First-principles data

the Bethe-Salpeter equation (on r2SCAN's bands) gives ScSbO4 (space group Pnc2) a binding energy of the lowest singlet exciton by the Bethe-Salpeter equation of 0.428 eV, a height of the first bright exciton above the lowest singlet of 127 meV, a separation of the lowest singlet from the first that isn't dark of 0.000 meV, a total oscillator strength of the first bright exciton of 0.35 per nm³, a best-polarised oscillator strength of the first bright exciton of 1.0 per nm³ and a height of the lowest singlet exciton above the lowest triplet of 95.7 meV. the Bethe-Salpeter equation (on r2SCAN's bands) predicts that Mg15Ti16RuO48 (space group R3) has a binding energy of the lowest singlet exciton by the Bethe-Salpeter equation of 0.898 eV and a height of the lowest singlet exciton above the lowest triplet of 278.3 meV.